DFT results

Crystal	System	Method	Remark	Pt 4f7/2 core-level binding energy (CLBE, Fermi-level reference, aligned to one measured peak) [eV]	Pt 4f7/2 BE shift from the substrate signal [eV]
pristine Pt(111)	surface Pt atom (bonded to 9 Pt, and to C of the adsorbate; 0.2 Å above the adsorbate-free surface's top heavy atom; one of 2 alike) beside reacted GaEt3 (split into C2H5Ga (on Pt) and 2 × C2H5 (on Pt)), at a coverage of 0.94/nm²	RPBE ΔSCF on r2SCAN+rVV10 geometries	its lab check passed, but had no case like this; other products may be lower	71.43	0.37